First-principles data

When a sheet of hafnium titanium telluride (Hf₂TiTe₆) (R-3) (2 monolayers) is calculated with r2SCAN+D3(BJ), the cleavage energy Ecl is 0.39 J/m^2.

When the (10-10) surface of Li3LaAs2 (P-3m1) (11.2 Å film) is calculated with r2SCAN meta-GGA, the computed E_gap is 0.65 eV.

When substitutional S on the O site (S_O) in strontium silver oxide (SrAgO₂) (P4/mmm) (1/16 substitution) is calculated with MACE-MPA-0 (machine-learned potential), the energy of substitution is 1.43 eV.

When HfZrW₂Ag₂ intermetallic (Imma) is calculated with r2SCAN meta-GGA, the computed E_gap is 0.00 eV.

We ran DFT (PBEsol) on substitutional Al on the Si site (Al_Si) in hafnon (hafnium(IV) silicate) (16.7% Al-doped) (remark: doubtful) and found that its total spin moment per cell is 0.353 μB and its highest spin moment of any atom is 0.037 μB.

When Nb substituting for Ta (site 3 of 5) in Ta5W2CN6 (P3m1) (6.67% Nb) is calculated with HSE06 hybrid DFT, the density of electronic states g(E) within roughly 0.4 eV on either side of the Fermi level is 0.240 states/eV per atom.

We ran r2SCAN meta-GGA on substitutional Ca on the Sr site (Ca_Sr) in SrPtCu₄ intermetallic (P-6m2) (1/6 substitution) and found that its energy of substitution is -0.34 eV.

When U₂Rh₂In intermetallic (P4/mbm) is calculated with PBEsol+SOC (remark: doubtful), the density of electronic states g(E) within roughly 0.2 eV on either side of the Fermi level is 2.115 states/eV per atom, the highest spin moment of any atom is 0.955 μB and the largest absolute orbital contribution to an atom's magnetic moment is 1.387 μB.

We ran r2SCAN meta-GGA on the (1 1 0) surface of strontium copper manganese selenide (SrCuMnSe₃) (Cmcm) (thickness t = 7.5 Å) and found that its E_vac − EF is 4.50 eV.

We ran TM on substitutional Hf on the Ca site (Hf_Ca) in calcium rhodium nickel boride (Ca₂Rh₄NiB₄) (Fmmm) (1/8 substitution) (remark: doubtful: it includes the strain energy of another functional's geometry) and found that its energy of substitution is 0.26 eV.

When the neutral Mo vacancy (V_Mo) in molybdenum nitride (Mo₃N₂) (C2/c) (30-site supercell) is calculated with r2SCAN meta-GGA, the density of electronic states g(E) within roughly 0.4 eV on either side of the Fermi level is 0.538 states/eV per atom.

When Cr substituting for Fe (site 4 of 4) in Fe15Ni (Pm-3m) (1 in 30) is calculated with r2SCAN meta-GGA (remark: doubtful), the density of electronic states g(E) within roughly 0.4 eV on either side of the Fermi level is 0.591 states/eV per atom, the spin polarization near the Fermi level is -46.37 %, the total spin moment per cell is 74.58 μB and the highest spin moment of any atom is 2.971 μB.

When tin lead selenide (SnPbSe₂) (Pmc2₁) is calculated with HSE06 hybrid DFT, the computed E_gap is 1.02 eV.

When F substituting for O in CsRb2IrO4 (I-4m2) (1 in 16) is calculated with HISS (remark: doubtful), the computed largest eigenvalue gap in the neighborhood of the Fermi level is 1.933 eV.

We ran r2SCAN meta-GGA on the neutral Ag vacancy (V_Ag) (next to 10 Ag and 2 Cr) in CrAg₈ intermetallic (I4/mmm) (27-atom cell, Cr-rich growth conditions) and found that its formation energy is 1.00 eV.

When the neutral Sn self-interstitial (Snᵢ) in vanadium tin oxide (V₂SnO₆) (P-31m) (27-site supercell, all Δμ = 0 relative to the elemental phases) is calculated with DFT (PBEsol) (remark: doubtful), the formation energy is 4.87 eV.

When substitutional Mg on the In site (Mg_In) (site 5 of 5) in In₅Al₂N₃As₄ (R3m) (1/15 substitution) is calculated with DFT (PBEsol), the energy of substitution is -0.88 eV.

When Ba₂RuO₂Se₂ (0 1 0) (C2/m) (thickness t = 4.0 Å) is calculated with HSE12s, the computed E_gap is 1.45 eV.

We ran r2SCAN+SOC on a neutral Pt-on-Sc antisite (Pt_Sc) (4-fold site) in scandium platinum selenide (Sc₆PtSe₂) (P-62m) (27-site supercell, all Δμ = 0 relative to the elemental phases) (remark: doubtful: it includes the strain energy of another functional's geometry) and found that its formation energy is -0.90 eV.

We ran PBEsol+DMFT on the (11-20) surface of chromium titanium zirconium nitride (CrTi₂ZrN₄) (R3m) (thickness t = 4.6 Å) and found that its computed E_gap is 0.00 eV.

When Ba₃Sr₃As₄P₂ (P-62m) is calculated with optB88-vdW, the computed largest eigenvalue gap in the neighborhood of the Fermi level is 0.318 eV and the computed energy gap between occupied and unoccupied states is 0.318 eV.

We ran r2SCAN meta-GGA on a neutral interstitial O atom (Oᵢ) in calcium platinum silicide (CaPt₃Si) (I4mm) (25-site supercell) and found that its density of electronic states g(E) within roughly 0.4 eV on either side of the Fermi level is 0.249 states/eV per atom.

When substitutional As on the Se site (As_Se) (site 4 of 6) in a sheet of palladium zirconium tungsten selenide (PdZrWSe₆) (1/18 substitution) is calculated with PET-OMat-S (machine-learned potential), the energy of substitution is 0.76 eV.

When Cs₂HOCl (P2₁/m) is calculated with HSE06 hybrid DFT, the computed E_gap is 5.04 eV.

When lead cadmium sulfide (Pb₄CdS₅) (Immm) is calculated with HSE12s, the computed E_gap is 0.98 eV.

We ran r2SCAN meta-GGA on Sr₂MgSn intermetallic (Fm-3m) and found that its mean atomic volume is 33.6 Å3/atom.

We ran r2SCAN meta-GGA on substitutional I on the S site (I_S) (site 2 of 2) in Y₄CSeS₂ (P2/m) (1/8 substitution) and found that its density of electronic states g(E) within roughly 0.4 eV on either side of the Fermi level is 0.290 states/eV per atom.

When the (0 0 1) surface of calcium indium fluoride (CaInF₆) (Fm-3m) (thickness t = 4.3 Å) is calculated with PET-MAD-S 1.6 (machine-learned potential), the surface energy per unit area is 0.43 J/m^2.

We ran TM on the (1 0 0) surface of SrMgPtGa₂ intermetallic (Imm2) (thickness t = 6.5 Å) and found that its E_vac − EF is 3.48 eV.

We ran r2SCAN meta-GGA on a (110) film of Cs2CrF6 (about 13 Å thick, with Cl for the outermost F) (remark: doubtful: the gap is so narrow that the bands may be crossed or inverted) and found that its computed E_gap is 0.14 eV.

We ran r2SCAN+rVV10 on substitutional Zn on the Al site (Zn_Al) in In₅AlN₅As (P3m1) (1/4 substitution) (remark: doubtful) and found that its energy of substitution is 1.91 eV.

We ran r2SCAN+D3(BJ) on substitutional Bi on the Pt site (Bi_Pt) in titanium platinum telluride (TiPtTe₄) (P-3m1) (1/4 substitution) and found that its density of electronic states g(E) within roughly 0.4 eV on either side of the Fermi level is 0.477 states/eV per atom.